Simulation summary

r²SCAN+SOC predicts that rhombohedral LaIr2CoAl4 (space group R-3m, #166) has a D(E) averaged from about 0.4 eV below to about 0.4 eV above EF of 0.404 states/eV per atom.
HISS gives an I_Te center (site 1 of 2) in mitrofanovite Pt3Te4 (1 of 16 replaced) a D(E) averaged from about 0.4 eV below to about 0.4 eV above EF of 0.259 states/eV per atom.
DFT-HSE06 predicts that monoclinic BiSbGe2O7 (space group C2, #5) has a theoretical bandgap of 2.93 eV.
r²SCAN+rVV10 gives the (1 0 0) facet of tetragonal Rb2MgCl2Br2 (space group I4/mmm, #139) (12.5-Å-thick slab) an electron affinity χ of 1.59 eV.
DFT-HSE06 predicts that a Mn_Fe center (next to 2 Se and 4 Te) in monoclinic ordered FeTe1.5Se0.5 (space group Pm, #6) (1 of 8 replaced) has a theoretical maximum bandgap in the neighbourhood of the Fermi energy of 0.608 eV, a theoretical electronic gap between occupied and empty levels of 0.608 eV, a M_tot per cell of 1.002 Bohr magnetons and a largest single-site spin moment (m_max) of 2.007 Bohr magnetons.
DFT-HSE06 gives monoclinic Ba4Sr2N3H3 (space group C2/m, #12) a mean atomic volume of 21.8 Å^3/atom.
PBEsol+SOC predicts that a Fe_Ta center in M-YTaO4 (space group C2/c, #15) (1 of 4 replaced) has a M_tot per cell of 2.998 Bohr magnetons, a largest single-site spin moment (m_max) of 2.140 Bohr magnetons and a maximum on-site orbital magnetic moment (absolute value) of 0.007 Bohr magnetons.
DFT-HSE06 gives As substituting for In in alpha′-Ag3In (space group Pm-3m) (1 in 8) a D(E) averaged from about 0.4 eV below to about 0.4 eV above EF of 0.295 states/eV per atom.
DFT (LDA) gives the (100) surface of Sc4Bi2O (space group I4/mmm) (4.3 Å film) a WF of 3.67 eV.
DFT-HSE06 predicts that the (1 0 0) facet of orthorhombic Cd2Zn3S4Se (space group Imm2, #44) (3.9-Å-thick slab) has a VBM depth below vacuum of 6.52 eV.
BEEF-vdW gives an In_Zn center in orthorhombic Sr2ZnSb2 (space group Cmc21, #36) (1 of 6 replaced) a theoretical maximum bandgap in the neighbourhood of the Fermi energy of 0.349 eV and a theoretical electronic gap between occupied and empty levels of 0.000 eV.
DFT-r2SCAN predicts that tetragonal CsRu2As2 (space group I4/mmm, #139) has a heat of formation of -0.50 eV atom⁻¹.